First-principles data

[B3LYP-D3(BJ) energies with OrbMol vibrations in transition-state theory and a hole-coating simulation] BCl₂(OCH₂CF₃) (150 °C): log10 of the fractional coverage θ on the less reactive surface = -4.90
[B3LYP-D3(BJ) energies with OrbMol vibrations in transition-state theory and a hole-coating simulation] bis(dimethylamino)germane at 130 °C: log10 of the fractional coverage θ on the less reactive surface = -7.47
[B3LYP-D3(BJ) energies with OrbMol vibrations in transition-state theory and a hole-coating simulation] HSiMe(cyclo-NC3H6)(NH-i-Pr) precursor at a process temperature of 150 °C: log10 of the fractional coverage θ on the less reactive surface = -11.0
[B3LYP-D3(BJ) energies with OrbMol vibrations in transition-state theory and a hole-coating simulation] SiH3(NMe2), 100 °C: log10 of the fractional coverage θ on the less reactive surface = -8.58
[B3LYP-D3(BJ) energies with OrbMol vibrations in transition-state theory and a hole-coating simulation] CH3SiH2OCH3 at 150 °C: log10 of the fractional coverage θ on the less reactive surface = -4.08
[B3LYP-D3(BJ) energies with OrbMol vibrations in transition-state theory and a hole-coating simulation] methyltris(dimethylamino)silane (400 °C): log10 of the fractional coverage θ on the less reactive surface = -7.19
[B3LYP-D3(BJ) energies with OrbMol vibrations in transition-state theory and a hole-coating simulation] bis(dimethylamino)methylsilane at 100 °C: log10 of the fractional coverage θ on the less reactive surface = -10.1